{"compound": "Ti(OMe)4 adsorbed on bare C54-TiSi2(001)", "system": "associative (non-dissociative) adsorption at 0.64 nm⁻²", "method": "r2SCAN+rVV10", "remark": "the thin slab distorts; the surface is metastable, as it has a lower form; a bond of the surface opens", "shortest bond from adsorbate Ti to surface Si [Å]": 2.51, "shortest bond from adsorbate O to surface Ti [Å]": 1.96, "largest adsorption-induced change in Ti-O bond length [Å]": 0.296, "largest adsorption-induced change in C-O bond length [Å]": 0.032}
{"compound": "Ti(OiPr)4 adsorbed on bare NiSi(010), in the setting Pnma, whose b is the shortest axis", "system": "associative (non-dissociative) adsorption at 0.44 nm⁻²", "method": "rev-vdW-DF2", "remark": "partly dissociated, with a bond stretched by over 18%; the thin slab distorts; the surface is metastable, as it has a lower form", "shortest bond from adsorbate Ti to surface Si [Å]": 2.64}